Within PET-OMAD-S+D3(BJ) (machine-learned potential), Na$_2$Li$_2$CaP$_2$ in R-3m, #166 (-2.4% uniaxial strain along [1-100]) is found to have an elastic strain energy of 3.077 meV/atom and a stress along the uniaxial loading direction (positive for tension) of -2.324 GPa.
Within DFT-LDA, Mg$_4$Se$_3$Te in Cm, #8 (+1% uniaxial strain along [010]) is found to have an elastic strain energy of 0.319 meV/atom and a stress along the uniaxial loading direction (positive for tension) of 0.373 GPa.
BaNb2O6 in C2/m (-2.4% uniaxial strain along [001]) was studied in r2SCAN meta-GGA, where its elastic strain energy equals 3.955 meV/atom and its stress along the uniaxial loading direction (positive for tension) equals -3.477 GPa.
Within PBEsol+D3, Al$_2$BAs$_3$ in Imm2, #44 (+0.5% biaxial strain in the (100) plane) is found to have an elastic strain energy of 0.606 meV/atom and a ⟨σ$_∥$⟩ (tension positive) of 1.072 GPa.